Calculations on the reaction O-H* + Zr(NMe2)4 → O-Zr(NMe2)3* + HNMe2 (Zr(NMe2)4 = tetrakis(dimethylamido)zirconium) on methylated a-SiO2 slab modeling SiOCH, bearing 2.8 Si-CH3 groups and 1.4 OH groups per nm² (1.45 nm² surface unit cell, gas-phase pressure of 10 Pa) with transition-state theory on HSE06-D3(BJ)//r2SCAN+rVV10 (remark: r2SCAN+rVV10 missed its lab check on sticking probabilities; an upper limit; no saddle was found; one patch of a glass that a learned potential made; the slab may have a lower form) yield a log10 of the net rate per site in s⁻¹ at 150 °C, for this reaction in the absence of competing ones of 4.2, a log10 of the net rate per site in s⁻¹ at 250 °C, for this reaction in the absence of competing ones of 4.1, a log10 of the net rate per site in s⁻¹ at 350 °C, for this reaction in the absence of competing ones of 4.1 and a log10 of the net rate per site in s⁻¹ at 450 °C, for this reaction in the absence of competing ones of 4.1.
Calculations on the reaction NH2* + benzaldehyde → N=C7H6* + H2O on amorphous Si3N4 surface with 4.3 NH2 nm⁻² and 4.3 NH nm⁻² (1.16 nm² surface unit cell, gas-phase pressure of 10 Pa) with transition-state theory on HSE06-D3(BJ)//r2SCAN+rVV10 (remark: r2SCAN+rVV10 missed its lab check on sticking probabilities; its edge-sharing tetrahedra may be unusually reactive; one patch of a glass that a learned potential made; the saddle may be that of another motion; the slab has a lower form; with estimated vibrations) yield a log10 of the net rate per site in s⁻¹ at 150 °C, for this reaction in the absence of competing ones of -13.7, a log10 of the net rate per site in s⁻¹ at 250 °C, for this reaction in the absence of competing ones of -11.7, a log10 of the net rate per site in s⁻¹ at 350 °C, for this reaction in the absence of competing ones of -10.3 and a log10 of the net rate per site in s⁻¹ at 450 °C, for this reaction in the absence of competing ones of -9.3.